{"compound": "bare W(110) surface", "system": "reaction Hf(OtBu)4 → C16H35HfO4* + H* (by C-H scission; Hf(OtBu)4 = tetrakis(tert-butoxo)hafnium) at a full inhibitor layer of butanethiol (bound by BuSH → C4H9* + S* + ½ H2; 2.7 per nm²), 1.48 nm² periodic slab model", "method": "optB88-vdW//r2SCAN+rVV10", "remark": "not checked against measurements; an unconfirmed saddle; the inhibitors move aside, over an unknown barrier", "transition-state energy (relative to the separated reactants) [eV]": 0.48, "activation barrier (from the adsorbed state) [eV]": 1.77, "shift of the transition-state energy by the inhibitor (inhibited less uninhibited surface, each at its best site) [eV]": 2.84}
{"compound": "O absorbed interstitially just beneath the CoAl(110) surface with Al/Co termination", "system": "1.5 O atoms/nm², lowest-energy site within 2.15 Å below the surface", "method": "RPBE on rescaled rev-vdW-DF2 geometries", "remark": "the same calculation in rev-vdW-DF2 missed its lab check on pure metals", "absorption energy (O taken from gaseous H2O minus H2, negative if exothermic) [eV]": 1.86, "energy relative to O on the surface [eV]": 2.30}
{"compound": "a-InGaZnO₄ at a low density of 5.53 g/cm³", "system": "Zn atom (neighbours O at 2.04, 2.12, 2.24 and 2.25 Å; H at 1.64 Å; nearest metal Ga at 2.92 Å; 1.64 Å from the defect) at interstitial H (charge -1; as H on metal; nearest metals Zn at 1.6 Å, Ga at 2.0 Å, Zn at 3.0 Å, Zn at 3.1 Å and In at 3.2 Å)", "method": "r2SCAN ΔSCF", "remark": "not checked against measurements; a learned potential made the glass; usually not the lowest form at this charge; without the cell's charged background, about 0.2 eV higher per unit of positive charge", "core-level Zn 2p binding-energy shift (relative to its element's mean in the defect-free film) [eV]": 0.09}
{"compound": "TiBr₂ adsorbed on C54-TiSi₂(111) with Si termination", "method": "r2SCAN+rVV10//rev-vdW-DF2", "remark": "the same calculation in rev-vdW-DF2 missed its lab check", "formation energy (against Ti(s), HBr(g) and H2(g)) [eV]": -3.98}
{"compound": "near-interface C dangling bond with three Si back-bonds at SiO₂ on both polar faces of 4H-SiC, in model 3", "system": "0.7 Å into the 4H-SiC from interface 2, the C face, (000-1), of 4H-SiC against SiO2, total charge 0, reaction: C• + H2 → C-H + H", "method": "HISS", "remark": "one path at one site in one model; the same calculation in HSE06 missed its lab check", "energy of the initial state relative to the neutral dangling bond alone and H2 in the gas [eV]": 0.10, "energy of the transition state relative to the neutral dangling bond alone and H2 in the gas [eV]": 0.49, "energy of the final state relative to the neutral dangling bond alone and H2 in the gas [eV]": 0.15, "reaction energy from separated reactants to separated products [eV]": 0.02}
{"compound": "interstitial C at the asymmetric 48.9° grain boundary (1 -4 0)/(-10 -2 7) (Σ51) in bcc Mo", "system": "site ranked 10 of 123 from the most stable by a learned potential, 0.81 solute atoms per nm²", "method": "LAK + Landauer transport", "remark": "the same calculation in r2SCAN missed its lab check on pure metals' clean boundaries; the solute changed the boundary's structure", "specific resistance added to the clean boundary's [fΩ m²]": -0.009, "specific resistance [fΩ m²]": 1.06, "mean electron reflection probability (incident from the (1 -4 0) grain) [%]": 56.3, "mean electron reflection probability (incident from the (-10 -2 7) grain) [%]": 54.2, "Landauer conductance per area [×10¹⁵ S/m²]": 0.5226}
{"compound": "Al(CF₃)Cl₂⁻(g) → AlCl₂⁻(g) + CF₃(g)", "method": "ωB97M-V//ωB97X-D3(BJ)", "remark": "not checked against measurements", "dissociation energy at 0 K [eV]": 2.48}
{"compound": "amorphous SiO2 with 4.1 OH per nm²", "system": "reaction O-H* + HfCp(NMe2)3 → O-Hf(C5H5)(NMe2)2* + HNMe2 (HfCp(NMe2)3 = (cyclopentadienyl)tris(dimethylamido)hafnium) at a full inhibitor layer of methanesulfonic acid (bound by MeSO3H + OH* → CH3SO3* + H2O; 3.4 per nm²), 1.45 nm² cell, gas at 10 Pa", "method": "transition-state theory on optB88-vdW//r2SCAN+rVV10", "remark": "not checked against measurements; from a constrained structure, not a true saddle; one patch of a glass that a learned potential made; the slab has a lower form; with estimated vibrations", "log10 of the rate constant of the reaction from the adsorbed state in s⁻¹ (250 °C)": -11.7}
{"compound": "gas-phase abstraction from GeCl₄ by SiH₃ to form GeCl₃ and SiH₃Cl", "method": "transition-state theory with Eckart tunneling on PBE0-D3(BJ)//ωB97X-D3(BJ)", "log10 of the rate constant in cm³ molecule⁻¹ s⁻¹ (100 °C, high-pressure limit)": -13.5, "log10 of the rate constant in cm³ molecule⁻¹ s⁻¹ (200 °C, high-pressure limit)": -13.2, "log10 of the rate constant in cm³ molecule⁻¹ s⁻¹ (300 °C, high-pressure limit)": -13.0, "log10 of the rate constant in cm³ molecule⁻¹ s⁻¹ (400 °C, high-pressure limit)": -12.9}
{"compound": "cleavage of one H atom from adsorbed CNH₂ to form CNH* and H* on the Sc/Si termination of ScSi(010) (axes chosen so that c < a < b)", "method": "rev-vdW-DF2", "N-H distance in the transition state (breaking bond) [Å]": 1.38, "magnitude of the transition state's imaginary frequency (rigid slab) [cm-1]": 1338, "net Bader charge on the adsorbate in the transition state [e]": -1.34, "zero-point correction to the forward barrier [eV]": -0.23}
{"compound": "an isolated pair of neutral W and Os atoms", "system": "lowest electronic state found, classical scattering by the repulsive part of the potential, Os striking W at rest, by laboratory energy", "method": "scalar-relativistic r2SCAN", "remark": "not checked against measurements", "nuclear stopping cross section (at 203 eV) [eV Å²]": 511, "nuclear stopping cross section (at 610 eV) [eV Å²]": 1070, "nuclear stopping cross section (at 2035 eV) [eV Å²]": 2180, "nuclear stopping cross section (at 6104 eV) [eV Å²]": 3900}
{"compound": "the gas-phase ion-pair formation e⁻ + HfF3(NH2) → HfF2(NH2)⁺ + F⁻ + e⁻", "method": "ωB97M-V//ωB97X-D3(BJ)", "remark": "not checked against measurements", "thermochemical threshold energy at 0 K [eV]": 10.74}
{"compound": "isolated system of one neutral magnesium atom and one neutral strontium atom", "system": "lowest state identified, atoms colliding head-on, vs. initial relative kinetic energy", "method": "scalar-relativistic ωB97M-V", "remark": "not checked against measurements", "distance of closest approach (at 1000 eV) [Å]": 0.4926, "distance of closest approach (at 3000 eV) [Å]": 0.3207}
{"compound": "clean Al₀.₅Ga₀.₅N(10-10) surface", "system": "reaction NH3(g) → NH2* + H* (dissociative adsorption; NH2 goes to the Ga atom and H to the N atom) at two bonded surface atoms (bare Ga and bare N), 1.27 nm² simulation cell", "method": "RPBE//r2SCAN+rVV10", "remark": "r2SCAN+rVV10 missed its lab check on barriers; one random arrangement of the alloy", "transition-state energy (relative to the separated reactants) [eV]": -0.26, "reverse barrier [eV]": 1.23}
{"compound": "substrate-free Hf₀.₅Zr₀.₅O₂ film with a thickness of 6 cation layers, cut parallel to the (001) plane of the polar Pca21 crystal", "system": "c-axis polarization, plane-by-plane Hf/Zr alternation, 1 extra Cl⁻ on the + surface and as many extra H⁺ on the − surface per 26 Å² cell", "method": "HSE06 on r2SCAN+rVV10 geometries", "remark": "this method missed its lab check; sensitive to the arrangement of H; the k-mesh can miss a band edge", "ionisation energy (from the bulk band edge, polarization's positive face) [eV]": 7.91, "ionisation energy (from the bulk band edge, polarization's negative face) [eV]": 7.46}
{"compound": "M-phase (P21/c) ZrO₂ (001) film with 6 layers of metal ions and vacuum on both sides", "system": "lattice relaxed parallel to the surface, original as-cut areas, both faces bare", "method": "one-shot HSE06 on r2SCAN+rVV10 orbitals and geometries", "remark": "not checked against measurements; the film left that phase as it relaxed, and what it became depends on the search", "excess energy per surface area (mean of both faces, relative to the crystal) [J/m²]": 0.977, "energy relative to the bulk monoclinic (P21/c) phase [meV per cation]": 272.9}
{"compound": "gaseous ZrF(NMe2)2", "system": "name: bis(dimethylamido)fluorozirconium", "method": "r2SCAN-D4//ωB97X-D3(BJ)", "remark": "not checked against measurements", "vertical ionization energy [eV]": 5.90, "adiabatic ionization energy [eV]": 5.84, "vertical electron affinity [eV]": 0.13, "adiabatic electron affinity [eV]": 0.20, "anion vertical detachment energy [eV]": 0.19}
{"compound": "shorted BaTiO₃-based FeCAP (P4mm phase, (001) orientation) with Au(001) electrodes", "system": "16 cation planes thick, ending in TiO2 below and BaO above, fcc Au strained to fit the film, abrupt single-domain model, polarized toward the top interface, planes counted from the interface that the polarization points away from", "method": "r2SCAN+rVV10", "remark": "not checked against measurements", "density of states at the Fermi level in cation plane 13 [per eV per cation]": 0.00066, "density of states at the Fermi level in cation plane 14 [per eV per cation]": 0.00021, "density of states at the Fermi level in cation plane 15 [per eV per cation]": 0.0087, "density of states at the Fermi level in cation plane 16 [per eV per cation]": 0.020}
{"compound": "isolated system of one neutral tellurium atom and one neutral xenon atom", "system": "lowest electronic state found, relative to the separated-atom limit", "method": "scalar-relativistic PBE0", "remark": "not checked against measurements", "interaction energy (2.4 Å apart) [eV]": 1.749, "interaction energy (2.6 Å apart) [eV]": 0.970, "interaction energy (2.8 Å apart) [eV]": 0.762, "interaction energy (3 Å apart) [eV]": 0.454, "interaction energy (3.25 Å apart) [eV]": 0.174, "interaction energy (3.5 Å apart) [eV]": 0.056}
{"compound": "amorphous In-Ga-Zn oxide (In:Ga:Zn = 1:3:6)", "system": "O atom (bonded to 1 Ga and 2 Zn; 3.62 Å from the defect) at interstitial H (charge -1; as a hydroxyl; nearest metals Zn at 2.3 Å, Zn at 2.4 Å, Ga at 2.4 Å, Zn at 2.7 Å and Zn at 2.9 Å)", "method": "HSE06 on r2SCAN geometries", "remark": "such values missed their lab check; a learned potential made the glass; metals trap two of the electrons, and in HSE06 such forms are almost never as stable as charge +1", "quadrupole coupling C_Q of ¹⁷O [MHz]": 5.83}
{"compound": "gas-phase dissociative electron attachment e⁻ + TaCl4(OMe) → TaCl3(OMe) + Cl⁻", "method": "ωB97M-V//ωB97X-D3(BJ)", "remark": "not checked against measurements", "thermochemical threshold energy at 0 K [eV]": 0.23}
{"compound": "hydrolysis of the Ga–P bond in the GaP cluster model Ga(OH)₂(H₂O)-PH₂ by H2O in aqueous solution", "system": "no further explicit waters, etchant at 1 mol/L, hydrolysis", "method": "DLPNO-CCSD(T)/CBS//B3LYP-D4 plus ωB97M-V/SMD solvation", "remark": "this method missed its lab check; the change with temperature is unreliable; the metal has fewer neighbors than in many solids, so may react far more easily than its film; the metal may hold too few waters; ωB97M-V's barriers on metals are below measured ones", "log10 of the Eyring rate per bond in s⁻¹ (80 °C, in pure water)": -1.7, "log10 of the Eyring rate per bond in s⁻¹ (160 °C, in pure water)": 0.1}
{"compound": "the gas-phase reaction Cu(hfac)(C2Me2) → Cu(hfac) + butyne", "system": "C2Me2: 2-butyne, butyne: 2-butyne, hfac: hexafluoroacetylacetonato", "method": "r2SCAN-D4//PBE0-D3(BJ)", "remark": "this method missed its lab check", "bond dissociation enthalpy at 298 K [kJ/mol]": 205.9}
{"compound": "*CCHCHCHCCH₂CH₂CO + *O → *CCHCHCHCCHCH₂CO + *OH on Rh(211)", "method": "harmonic transition-state theory on rev-vdW-DF2", "remark": "this method missed its lab check on barriers", "log10 of the forward rate constant in s⁻¹ (200 °C, per site at unit coverages)": 0.5, "log10 of the forward rate constant in s⁻¹ (300 °C, per site at unit coverages)": 2.5, "log10 of the forward rate constant in s⁻¹ (400 °C, per site at unit coverages)": 3.9, "log10 of the backward rate constant in s⁻¹ (300 °C, per site at unit coverages)": -1.8}